Calculated properties

elementary step *SiF3N(CH3)2 → *SiF2N(CH3)2 + *F on the Ni/Si-terminated (010) facet of NiSi in the cell setting with b < a < c | RPBE//rev-vdW-DF2 | energy of the transition state relative to the gas-phase reactant 1.23 eV
N2H4* → 2 NH2* on acac-precovered Mo(321) (1.8 acac/nm²), 1.67 nm² cell, acac: acetylacetonate | optB88-vdW//rev-vdW-DF2 (remark: the same calculation in rev-vdW-DF2 missed its lab check on clean surfaces' barriers; the layer has a lower arrangement that the search missed; any barrier to entering the layer is left out) | energy of the transition state relative to the gas-phase reactant -1.65 eV
AlH(CH3)2* → Al(CH3)2* + H* on Br-precovered, Al-terminated Al3Ti(110) (8.6 Br/nm²), 1.4 nm² cell | RPBE//rev-vdW-DF2 (remark: the layer has a lower arrangement that the search missed; the surface itself rearranges; counts from the reactant's rearranged layer; may include a further rebuilding of the surface; a lower path, on which other bonds change too, may exist; any barrier to entering the layer is left out) | energy of the transition state relative to the gas-phase reactant 0.39 eV
formation of COOH* and H* from HCOOH* on the Ir(111) slab with Cp preadsorbed at a surface density of 1.9 nm⁻², 1.61 nm² cell | r²SCAN+rVV10//rev-vdW-DF2 (remark: the same calculation in rev-vdW-DF2 missed its lab check on clean surfaces' barriers; the layer has a lower arrangement that the search missed; any barrier to entering the layer is left out) | energy of the transition state relative to the gas-phase reactant -0.32 eV
SiH4* → SiH3* + H* on Cl-precovered, Si-terminated CoSi2(111) (9.9 Cl/nm²), 1.12 nm² cell | rev-vdW-DF2 (remark: this method missed its lab check on clean surfaces' barriers; the layer has a lower arrangement that the search missed; the surface itself rearranges; the layer rearranges into a higher form than its reference, and a lower one may exist; may include a further rebuilding of the surface) | energy of the transition state relative to the gas-phase reactant 1.20 eV
the reaction Ru(C6H6)(chd)* → Ru(chd)* + C6H6* on Ru(10-15) precovered with 1.2 chd per nm², 1.69 nm² cell, chd: 1,3-cyclohexadiene | rev-vdW-DF2 (remark: this method missed its lab check on clean surfaces' barriers; DFT didn't follow the whole path) | energy of the transition state relative to the gas-phase reactant -3.06 eV
reaction Rh(MeCp)(chd)* → Rh(MeCp)* + chd* on Rh(100), chd: 1,3-cyclohexadiene | RPBE//rev-vdW-DF2 (remark: the path may rise further; only an estimate, as no saddle converged) | energy of the transition state relative to the gas-phase reactant 1.25 eV
reaction RuCp2* → Ru(Cp)* + (Cp)* on Al-terminated RuAl(100) precovered with 22.3 Ru per nm², 1.61 nm² cell | optB88-vdW//rev-vdW-DF2 (remark: the same calculation in rev-vdW-DF2 missed its lab check on clean surfaces' barriers; the program warned about an electronic state; the search may have missed a lower arrangement of the layer) | energy of the transition state relative to the gas-phase reactant -5.56 eV
elementary step SiH4* → SiH3* + H* on NiSi2(111) (Si termination) with CO pre-adsorbed at 7.8 per nm², 1.15 nm² cell | rev-vdW-DF2 (remark: this method missed its lab check on clean surfaces' barriers; the layer has a lower arrangement that the search missed; counts from the reactant's rearranged layer; the top may be too high, as its layer is in a higher form than the reactant's; the layer is metastable; only an estimate, as no saddle converged) | energy of the transition state relative to the gas-phase reactant 0.31 eV
the reaction Cu(iPr-amd)* → Cu(CH3CH(CH2)NC(CH3)NCH(CH3)CH3)* + H* on Al-terminated θ-CuAl2(001) precovered with 2.7 CH3CH(CH2)CH3 per nm², 1.83 nm² cell, iPr-amd: N,N'-diisopropylacetamidinate | RPBE//rev-vdW-DF2 (remark: the surface itself rearranges; counts from the reactant's rearranged layer; the search may have missed a lower arrangement of the layer) | energy of the transition state relative to the gas-phase reactant 0.06 eV | energy of the transition state less that on the clean surface, both relative to the gas 1.34 eV
the reaction Si3H8* → SiH3SiH2SiH2* + H* on Si-terminated tetragonal MoSi2(112) precovered with 9.7 CO per nm², 1.24 nm² cell | RPBE//rev-vdW-DF2 (remark: the layer has a lower arrangement that the search missed; the surface itself rearranges; counts from the reactant's rearranged layer; the top may be too high, as its layer is in a higher form than the reactant's; may include a further rebuilding of the surface; any barrier to entering the layer is left out; the top lies below the separated reactants or products) | energy of the transition state relative to the gas-phase reactant 2.06 eV